We ran r²SCAN on an O atom (bonded to 1 In and 2 Ga; 2.78 Å from the defect) at an O vacancy holding one H (charge +1; as H on metal; the missing O was bonded to 1 In and 3 Ga; nearest metals Ga at 1.9 Å, Ga at 1.9 Å, Ga at 2.4 Å, In at 2.7 Å and Ga at 3.2 Å) in non-crystalline In-Ga oxide of metal composition In:Ga = 1:2 (remark: not checked against measurements; a learned potential made the glass; without the cell's charged background, about 0.2 eV higher per unit of positive charge; with the core hole its sign may differ) and found that its O 1s XPS binding energy shift (initial-state approximation) referenced to the mean of all O sites in the defect-free film is 0.01 eV and its defect-induced initial-state shift in the O 1s binding energy of the same atom is -0.06 eV.

When an O atom (neighbours Ga at 1.87 Å (which has 4 O), Zn at 2.00 Å (4 O), Zn at 2.01 Å (4 O), In at 2.23 Å (3 O); 3.14 Å from the defect) at an O vacancy holding one H (charge -1; as H on metal; the missing O was bonded to 2 In and 2 Zn; nearest metals Zn at 1.8 Å, Zn at 1.9 Å, In at 2.4 Å, In at 3.1 Å and Zn at 3.5 Å) in amorphous In-Ga-Zn-O (In:Ga:Zn = 2:1:3) is calculated with r²SCAN (remark: not checked against measurements; a learned potential made the glass; the structure isn't a minimum in HSE06; it may ionize in a larger cell; metals trap two of the electrons, and in HSE06 such forms are almost never as stable as charge +1; without the cell's charged background, about 0.2 eV higher per unit of positive charge; with the core hole its sign may differ), the O 1s XPS binding energy shift (initial-state approximation) referenced to the mean of all O sites in the defect-free film is 0.19 eV and the defect-induced initial-state shift in the O 1s binding energy of the same atom is -0.48 eV.

We ran r²SCAN on an O atom (bonded to 1 In, 1 Ga and 1 Zn; 3.59 Å from the defect) at an O vacancy holding one H (charge +1; as H on metal; the missing O was bonded to 2 In and 1 Ga; nearest metals Ga at 1.9 Å, In at 1.9 Å, In at 2.5 Å, Ga at 2.9 Å and Zn at 3.0 Å) in amorphous In-Ga-Zn-O (In:Ga:Zn = 2:3:1) (remark: not checked against measurements; a learned potential made the glass; without the cell's charged background, about 0.2 eV higher per unit of positive charge; with the core hole its sign may differ) and found that its O 1s XPS binding energy shift (initial-state approximation) referenced to the mean of all O sites in the defect-free film is 0.08 eV and its defect-induced initial-state shift in the O 1s binding energy of the same atom is 0.14 eV.

When an O atom (bonded to 1 Ga and 3 Zn; 2.13 Å from the defect) at interstitial H (charge +1; as a hydroxyl; nearest metals Zn at 2.4 Å, Ga at 2.5 Å, Ga at 2.5 Å, In at 2.7 Å and In at 2.8 Å) in amorphous In-Ga-Zn oxide (In:Ga:Zn = 1:4:1) is calculated with r²SCAN (remark: not checked against measurements; a learned potential made the glass; without the cell's charged background, about 0.2 eV higher per unit of positive charge; with the core hole its sign may differ), the O 1s XPS binding energy shift (initial-state approximation) referenced to the mean of all O sites in the defect-free film is 0.32 eV and the defect-induced initial-state shift in the O 1s binding energy of the same atom is 0.24 eV.

We ran r²SCAN on an O atom (bonded to 3 In and 1 Ga; 3.96 Å from the defect) at an O vacancy holding one H (charge -1; as H on metal; the missing O was bonded to 2 In and 2 Zn; nearest metals Zn at 1.9 Å, In at 2.2 Å, In at 2.3 Å, Zn at 2.3 Å and Zn at 3.0 Å) in amorphous In-Ga-Zn-O (In:Ga:Zn = 3:1:1) (remark: not checked against measurements; a learned potential made the glass; it may ionize in a larger cell; metals trap two of the electrons, and in HSE06 such forms are almost never as stable as charge +1; without the cell's charged background, about 0.2 eV higher per unit of positive charge; with the core hole its sign may differ) and found that its O 1s XPS binding energy shift (initial-state approximation) referenced to the mean of all O sites in the defect-free film is 0.26 eV and its defect-induced initial-state shift in the O 1s binding energy of the same atom is -0.02 eV.

When an O atom (bonded to 1 In and 2 Ga; 2.40 Å from the defect) at an O vacancy holding one H (charge +1; as H on metal; the missing O was bonded to 3 Ga; nearest metals Ga at 1.9 Å, Ga at 2.1 Å, Ga at 2.4 Å, Ga at 3.4 Å and Ga at 3.6 Å) in non-crystalline In-Ga oxide of metal composition In:Ga = 1:5 is calculated with r²SCAN (remark: not checked against measurements; a learned potential made the glass; includes a lasting rearrangement of the glass; without the cell's charged background, about 0.2 eV higher per unit of positive charge; with the core hole its sign may differ), the O 1s XPS binding energy shift (initial-state approximation) referenced to the mean of all O sites in the defect-free film is 0.27 eV and the defect-induced initial-state shift in the O 1s binding energy of the same atom is 0.55 eV.

When an O atom (neighbours Zn at 1.90 Å (which has 4 O), In at 2.18 Å (5 O), In at 2.22 Å (6 O), In at 2.40 Å (6 O)) in non-crystalline In-Zn oxide of metal composition In:Zn = 2:1 (pristine structure from quench run 7) is calculated with r²SCAN (remark: not checked against measurements; a learned potential made the glass), the O 1s XPS binding energy shift (initial-state approximation) referenced to the mean of all O sites in the defect-free film is 0.48 eV.

When an O atom (bonded to 1 In and 3 Zn; 3.72 Å from the defect) at interstitial H (charge +1; as a hydroxyl; nearest metals Zn at 2.4 Å, Ga at 2.4 Å, In at 2.4 Å, In at 2.5 Å and Zn at 2.6 Å) in amorphous In-Ga-Zn-O (In:Ga:Zn = 5:1:3) is calculated with r²SCAN (remark: not checked against measurements; a learned potential made the glass; without the cell's charged background, about 0.2 eV higher per unit of positive charge; with the core hole its sign may differ), the O 1s XPS binding energy shift (initial-state approximation) referenced to the mean of all O sites in the defect-free film is 0.29 eV and the defect-induced initial-state shift in the O 1s binding energy of the same atom is 0.32 eV.

When an O atom (bonded to 3 In; to 3 In and 1 Zn without the defect; 2.74 Å from the defect) at an O vacancy holding one H (charge -1; as H on metal; the missing O was bonded to 3 In; nearest metals In at 1.8 Å, In at 2.2 Å, In at 2.2 Å, In at 2.9 Å and In at 3.6 Å) in amorphous In-Ga-Zn-O (In:Ga:Zn = 10:1:1) is calculated with r²SCAN (remark: not checked against measurements; a learned potential made the glass; it may ionize in a larger cell; metals trap two of the electrons, and in HSE06 such forms are almost never as stable as charge +1; without the cell's charged background, about 0.2 eV higher per unit of positive charge; with the core hole its sign may differ), the O 1s XPS binding energy shift (initial-state approximation) referenced to the mean of all O sites in the defect-free film is -0.10 eV and the defect-induced initial-state shift in the O 1s binding energy of the same atom is -0.35 eV.

We ran r²SCAN on an O atom (bonded to 3 In and 1 Ga; 3.88 Å from the defect) at interstitial H (charge -1; as a hydroxyl; nearest metals Ga at 2.3 Å, In at 2.4 Å, In at 2.5 Å, In at 2.7 Å and In at 2.8 Å) in non-crystalline In-Ga oxide of metal composition In:Ga = 2:1 (remark: not checked against measurements; a learned potential made the glass; it may ionize in a larger cell; metals trap two of the electrons, and in HSE06 such forms are almost never as stable as charge +1; without the cell's charged background, about 0.2 eV higher per unit of positive charge; with the core hole its sign may differ) and found that its O 1s XPS binding energy shift (initial-state approximation) referenced to the mean of all O sites in the defect-free film is -0.11 eV and its defect-induced initial-state shift in the O 1s binding energy of the same atom is 0.03 eV.

When an O atom (bonded to 1 Ga and 3 Zn; 3.00 Å from the defect) at an O vacancy with one H 4.0 Å away (charge -1; as H on metal; the missing O was bonded to 2 Ga and 2 Zn; the metals nearest to the vacant site are Ga at 1.3 Å, Zn at 1.8 Å, Zn at 2.1 Å, Zn at 3.2 Å and Zn at 3.4 Å) in non-crystalline Ga-Zn oxide of metal composition Ga:Zn = 1:1 is calculated with r²SCAN (remark: not checked against measurements; a learned potential made the glass; metals trap two of the electrons; without the cell's charged background, about 0.2 eV higher per unit of positive charge; with the core hole its sign may differ), the O 1s XPS binding energy shift (initial-state approximation) referenced to the mean of all O sites in the defect-free film is -0.36 eV and the defect-induced initial-state shift in the O 1s binding energy of the same atom is -0.16 eV.